DFT results

B3LYP-D4/C-PCM gives the second transition state in the aqueous cleavage of the In-O bond of In(OH)2(H2O)-OSn(OH)3 (a cluster model of an oxide of In, Ga, Zn or Sn, such as IGZO or ITO) by HF (3 further explicit waters, etchant at 1 mol/L, a path on which the metal first binds the new group; at this point: In-O breaks) a magnitude of the imaginary frequency ν‡ of 58 1/cm.
DD-PBE0 on HSE06 geometries predicts that a nearest-neighbor Cu_i–Zr_Hf pair in monoclinic HfO2 (charge +2, spin 1/2, about C1 symmetry, nucleus: Zr with 7 O at 2.04 to 2.26 Å, part of the defect, 3.8 Å from the atom with the most spin) (remark: hardly checked against measurements for such a metal; the isotropic part lacks core polarization) has a Zr-91 spin-dipolar hyperfine constant A_dip (A∥ = A_iso + 2A_dip) of -0.76 MHz.
DD-PBE0 on r2SCAN geometries gives an extra Y atom in hydrogenated amorphous silicon carbide (SiC:H) with 42% H (mean over cells' lowest sites) (remark: not checked against measurements; the glass is a bond-switching model; a charge between them is left out, as it didn't stay on the guest) a (3+/1+) defect level above the top of the valence band of 0.50 eV.
RPBE//rev-vdW-DF2 predicts that the reaction Ir(C2H4)2(acac)(g) → Ir(s) + 13/4 C2H4(g) + 2 CO(g) + 1/2 CH4(g) (acac: acetylacetonate) (remark: this method missed its lab check, putting depositions too far uphill) has an E_elec(products) − E_elec(reactants) of 1.65 eV, a Gibbs free energy of reaction at 200 °C and 1 bar partial pressure of each gas of -2.30 eV, a Gibbs free energy of reaction at 300 °C and 1 bar partial pressure of each gas of -3.04 eV and a Gibbs free energy of reaction at 400 °C and 1 bar partial pressure of each gas of -3.77 eV.
r2SCAN meta-GGA gives a Zn atom (bonded to 4 O; 3.11 Å from the defect) at an O vacancy (charge +2; the missing O was bonded to 1 Ga and 2 Zn; nearest metals Zn at 2.3 Å, Zn at 2.6 Å, Ga at 2.9 Å, Zn at 3.1 Å and Zn at 3.1 Å) in amorphous Ga-Zn-O with Ga:Zn = 1:2 (remark: not checked against measurements; a learned potential made the glass; without the cell's charged background, about 0.2 eV higher per unit of positive charge; with the core hole its sign may differ) an initial-state zinc 1s core-electron binding energy minus its mean value in the film without defects of -0.18 eV and an initial-state Zn 1s core-level shift (CLS) from the same atom's binding energy in the pristine structure of -0.04 eV.
HSE06-D3//r2SCAN+rVV10 gives CF2 adsorbed on fluorinated α-Al2O3(0001), with 5.1 terminal F and 5.1 bridging F per nm² (coverage 0.73 per nm², intact) (remark: not checked against measurements) a binding energy to the surface (negative if bound) of -0.96 eV.
rev-vdW-DF2 gives the reaction CuI* → Cu* + I* on Al-terminated θ-CuAl2(001) precovered with 6.2 C2H5 per nm² (1.46 nm² cell) (remark: this method missed its lab check on clean surfaces' barriers; the layer has a lower arrangement that the search missed; the barrier may be too high, as the path starts above the reactants' lowest state; the saddle has no imaginary mode on a rigid slab; the surface itself rearranges) an apparent activation energy relative to the gas-phase reactant of -1.87 eV and a change in apparent activation energy relative to the clean surface, both measured from the gas phase of 1.01 eV.
r2SCAN meta-GGA gives Al3Sc [#221] (L12 structure, in tension along [210], other stresses relaxed) a transverse strain perpendicular to the loading direction and to [001] at 1% tensile strain of -0.1 %, a transverse strain perpendicular to the loading direction and to [001] at 2.5% tensile strain of -0.4 %, a transverse strain perpendicular to the loading direction and to [001] at 5% tensile strain of -0.8 %, a transverse strain perpendicular to the loading direction and to [001] at 7.5% tensile strain of -1.3 %, a transverse strain perpendicular to the loading direction and to [001] at 10% tensile strain of -1.6 % and a transverse strain perpendicular to the loading direction and to [001] at 12.5% tensile strain of -1.7 %.